DFT results

the gas-phase dissociative ionization e⁻ + ReS → Re + S⁺ + 2 e⁻ by CCSD(T)//ωB97X-D3(BJ) (remark: not checked against measurements; a ground state's spin is unsure) → thermochemical reaction threshold ΔE(0 K) 13.83 eV
the gas-phase reaction AlMeF2 → AlMeF + F by PBE0-D3(BJ) → reactant Al-F distance to the leaving group 1.644 angstrom, total bond order to the leaving ligand (Wiberg-Mayer analysis) 0.66, relaxed force constant of the breaking bond 465 N/m, atoms-in-molecules (AIM) charge on the leaving ligand in the reactant -0.88 e, vertical electronic dissociation energy (unrelaxed fragments) 644 kJ/mol
RuH(PF3)2 on Al-terminated RuAl(100) by RPBE//rev-vdW-DF2 (remark: the same calculation in rev-vdW-DF2 missed its lab check) → ΔE_form (ref. Ru(s), HF(g), PH3(g), H2(g)) -4.51 eV
clean wurtzite ZnO(10-10) surface, reaction Zn* + NbCl5(g) → [1 Nb in Zn's place, with 3 Cl adsorbed]* + ZnCl2(g) at a top Zn atom (originally bonded to 3 O), A = 1.34 nm² per surface cell by ωB97M-V//r2SCAN+rVV10 (remark: not checked against measurements) → ΔE_rxn of the conversion -4.48 eV